hydroxylated hexagonal La2O3(0001), with 10.0 OH per nm², surface O atom (bonded to 3 La, and to Mo of the adsorbate; 0.7 Å below the adsorbate-free surface's top heavy atom) beside the adsorbed product of the step O-H* + MoO2Cl2 → O-MoO2Cl* + HCl, coverage 0.83 per nm²
functional: r²SCAN ΔSCF on r²SCAN+rVV10 geometries
remark: its lab check passed, but had no case like this; one of several forms of this termination; the surface is metastable, as it has a lower form; the substrate's O line converged slowly; the product may have lower forms
initial-state contribution to the O 1s core-level shift relative to the substrate peak: 1.82 eV

bare Ru(0001) surface, pentakis(dimethylamido)tantalum adsorbed on a full inhibitor layer of acetylacetone (enol) (bound by Hacac → C5H7O2* + ½ H2; 2.5 per nm²), less one molecule per cell,, lateral cell area: 1.57 nm²
functional: optB88-vdW//r²SCAN+rVV10
remark: not checked against measurements
energy of molecular adsorption, with negative values meaning bound: -1.27 eV

In-Ga-Zn oxide (amorphous, 5:1:3 metal atomic ratio), In atom (bonded to 6 O; 3.95 Å from the defect) at an O vacancy holding one H (charge -1; as H on metal; the missing O was bonded to 2 In, 1 Ga and 1 Zn; nearest metals In at 1.8 Å, In at 1.9 Å, In at 2.7 Å, In at 3.3 Å and Ga at 3.6 Å)
functional: DFT (r2SCAN)
remark: not checked against measurements; a learned potential made the glass; it may ionize in a larger cell; metals trap two of the electrons, and in HSE06 such forms are almost never as stable as charge +1; without the cell's charged background, about 0.2 eV higher per unit of positive charge; with the core hole its sign may differ
initial-state In 1s core-level binding energy shift relative to the In average in the defect-free film: -0.45 eV
defect-induced initial-state shift in the In 1s binding energy of the same atom: 0.01 eV

InGaZnO$_{4}$ (R3m) with [Si_Zn] = 7.7×10²⁰ cm⁻³ (6.25% of all Zn sites), periodically doped crystal, Ga and Zn segregated by layer, neutral dopants in a C$_{s}$ configuration, cell held at the pristine r2SCAN size and shape, no spin-orbit interaction
functional: DFT (r2SCAN)
remark: not checked against measurements
shift of the valence band maximum on doping, referenced to the host atomic cores: -0.054 eV
unfolded spectral weight of the valence band maximum: 78 %
fraction of the valence band edge state on silicon: 0.1 %
conduction-band shift ΔE$_{c}$ relative to the undoped crystal, aligned at the host cores: -0.066 eV
CBM spectral weight: 98 %
Si contribution to the conduction band minimum: 0.4 %

Mn substituting for Ni at the (011) twin boundary in MnP-type NiSi, substituting on the most open Ni site, one solute atom per 0.66 nm²
functional: DFT (r2SCAN)
remark: not checked against measurements
bulk-to-segregation-site energy difference for the solute, substitutional in bulk NiSi as reference (negative = exothermic segregation): 0.00 eV

polar orthorhombic (Pca21) Hf0.5Zr0.5O2 with La on 6.25% of the cation sites and Ta on 6.25% of the cation sites, stress-free, one quasi-random Hf14Zr14La2Ta2O64 cell, lowest unconstrained path found for polarization reversal in 32 formula units
functional: DFT (PBEsol)
remark: not checked against measurements
polarization reversal barrier: 32.7 meV per formula unit

α-cristobalite SiO$_{2}$(101) slab with single (Q3) silanols at a coverage of 4.9 nm⁻², adsorbed product of the step O-H* + Zr(NMe2)4 → O-Zr(NMe2)3* + HNMe2, surface concentration Γ = 0.61 nm⁻²
functional: r²SCAN on r²SCAN+rVV10 geometries
remark: the product may have lower forms
ΔE$_{vac}$ (adsorbate-covered minus adsorbate-free surface): -0.48 eV

LuNi (space group No. 62), r2SCAN-relaxed structure, b < c < a
functional: hybrid DFT (HSE06)
areal ballistic conductance for transport normal to the (111) plane: 0.587 ×10¹⁵ S/m²

B4 AlN with 8.33% P occupancy of the anion site, unstrained Al$_{48}$P$_{4}$N$_{44}$ supercell
functional: hybrid DFT (HSE06)
remark: the same calculation in r2SCAN+rVV10 missed its lab check
thickness coupling coefficient kt²: 6.6 %

SrTiO$_{3}$ with the perovskite structure, film orientation: (110), biaxial strain: 0%, space group: R3c, axes: pseudocubic with a ≤ b, single domain, fixed strain, 0 K
functional: DFT (PBEsol)
remark: the same calculation in r2SCAN+rVV10 missed its lab check; a very soft mode makes the permittivity uncertain normal to the film; functionals disagree over twofold along one direction; functionals disagree on how polar it is; the cell is polar, so this may be a frozen ferroelectric's response; its symmetry isn't settled; omits the quantum motion that keeps real SrTiO3 non-polar
minimum principal static relative permittivity: 158
second-largest eigenvalue of the total (electronic + ionic) dielectric tensor: 313
maximum static dielectric eigenvalue ε$_{max}$: 430

InGaZnO$_{4}$ (amorphous, low density, 5.53 g/cm³), Ga atom (bonded to 4 O; 2.49 Å from the defect) at an O vacancy holding one H (charge +1; as H on metal; the missing O was bonded to 1 In and 2 Ga; nearest metals Ga at 1.7 Å, In at 2.2 Å, Ga at 2.5 Å, Zn at 3.0 Å and Ga at 3.5 Å)
functional: DFT (r2SCAN)
remark: not checked against measurements; a learned potential made the glass; without the cell's charged background, about 0.2 eV higher per unit of positive charge; with the core hole its sign may differ
initial-state Ga 1s core-level binding energy shift relative to the Ga average in the defect-free film: 0.17 eV
defect-induced initial-state shift in the Ga 1s binding energy of the same atom: 0.24 eV

Si2N2O (space group Cmc21), Cu on Si's site, charge +1, spin 2, about C1 symmetry, nucleus: O with 1 Si at 1.61 Å and 1 Cu at 1.78 Å, 1.78 Å from the atom with the most spin
functional: r²SCAN on HSE06 geometries
remark: in a test radical the isotropic part was over 25% off the all-electron value
¹⁷O isotropic hyperfine coupling constant: -13.0 MHz
anisotropic part b of the ¹⁷O hyperfine interaction (A∥ = a$_{iso}$ + 2b): 5.53 MHz